r2SCAN+rVV10 with HSE06 band edges gives P4/nmm HfSiS(001) on F-43m ScPtSb(110) (remark: this method failed a lab check: a barrier's change between two metals on one substrate) a Schottky barrier height for electrons of 0.951 eV and a Schottky barrier height for holes of -0.174 eV.
r2SCAN+rVV10 with HSE06 band edges predicts that a NiAl(110) (Pm-3m) contact on BAs(110) (F-43m) (remark: this method failed a lab check: a barrier's change between two metals on one substrate) has a Schottky barrier height for electrons of 1.30 eV and a Schottky barrier height for holes of 0.458 eV.
r2SCAN+rVV10 with HSE06 band edges gives single-layer SnS supported on Sn(101) (remark: this method failed a lab check: a barrier's change between two contacts, against spectra) a Schottky barrier height for electrons of 0.922 eV and a Schottky barrier height for holes of 1.22 eV.
r2SCAN+rVV10 with HSE06 band edges gives a PtIn2(111) (Fm-3m) contact on GaSe(0001) (P63/mmc) (remark: this method failed a lab check: a barrier's change between two metals on one substrate) a Schottky barrier height for electrons of 0.412 eV and a Schottky barrier height for holes of 1.38 eV.
r2SCAN+rVV10 with HSE06 band edges gives a ScPt(111) (Pm-3m) contact on Rb2O(111) (Fm-3m) (remark: this method failed a lab check: a barrier's change between two metals on one substrate) a Schottky barrier height for electrons of -0.0829 eV and a Schottky barrier height for holes of 2.83 eV.
r2SCAN with hybrid band edges predicts that the GaN–a-B2O3 interface (remark: a learned potential made the glass; this method failed a lab check: barrier for electrons) has a conduction band offset (barrier for electrons) of 4.69 eV.
r2SCAN+rVV10 with HSE06 band edges gives P213 PtAl(111) on R-3m Al4C3(0001) (remark: this method failed a lab check: a barrier's change between two metals on one substrate) a Schottky barrier height for electrons of 1.07 eV and a Schottky barrier height for holes of 1.07 eV.
r2SCAN+rVV10 with HSE06 band edges predicts that an Al(100) (Fm-3m) contact on Cu2S(101) (P43212) (remark: this method failed a lab check: a barrier's change between two metals on one substrate) has a Schottky barrier height for electrons of 0.746 eV and a Schottky barrier height for holes of 0.571 eV.